When skutterudite CoAs3 (space group Im-3) is calculated with PBE+U, the length of lattice vector a is 8.266 Å. Experiment gives it a = 8.204 Å (skutterudite, 298 K).